Formula	Space group	Case	Method	Remark	Core-level O 1s binding-energy shift (relative to the same site in the perfect crystal) [eV]	Core-level O 1s binding-energy shift (relative to the mean over O's sites in the perfect crystal) [eV]
ZnGaInO4	P2/m, No. 10	defect pair of silicon replacing gallium and aluminum replacing gallium, Ga and Zn ordered in rows, charge +1, atom: O with 1 Si at 1.63 Å and 2 Zn at 2.02 to 2.03 Å, 1.6 Å from the defect	HSE06 ΔSCF on r2SCAN geometries	such values missed their lab check	0.91	0.97